In the lab, unstrained Ti4AlN3 (P63/mmc) shows a band gap of 0 eV (a metal, no gap). DFT-LDA gives 413 MAX phase Ti₄AlN₃ (+3% biaxial strain parallel to (101̄0)) a calculated bandgap of 0.0 eV. HSE06 hybrid DFT predicts that K₂Sb₂SSe₃ (P1) (under 8 GPa) has a calculated bandgap of 1.1 eV. GW (G₀W₀@HSE06) gives Cs₂La₂TeSe₃ (P3m1) (+1% biaxial strain parallel to (112̄0)) a calculated bandgap of 2.8 eV. rev-vdW-DF2 gives YCuP₂Se₆ (P3̄1c) a calculated bandgap of 0.8 eV. HSE06 hybrid DFT predicts that FeTaNbO6 (Cm) (spins up-up-down) has a calculated bandgap of 2.9 eV. HISS predicts that HfTiPd₂Ge₄ (P4mm) has a calculated bandgap of 0.0 eV. DFT-LDA predicts that iodine pentafluoride (IF₅) (Cmc2₁) (+3% biaxial strain parallel to (001), zero out-of-plane strain) has a calculated bandgap of 3.1 eV. DFT (PBEsol) predicts that Ca₅Bi₂O₂ (P4/mmm) (+2.4% biaxial strain parallel to (001)) has a calculated bandgap of 0.8 eV. OFR2 predicts that Pb₅SnZnTe₇ (R3m) has a calculated bandgap of 0.4 eV. GW (G₀W₀@PBE) gives B2 CoGa (uniaxially strained by +1.2% along [001]) a calculated bandgap of 0.0 eV. DFT (PBEsol) gives Sr₃MnN₃ (P6₃/m) (AFM stacking of FM (0001) layers) a calculated bandgap of 0.0 eV. PBEsol+D3 gives MgCd₂HgSe₄ (P3m1) a calculated bandgap of 0.5 eV.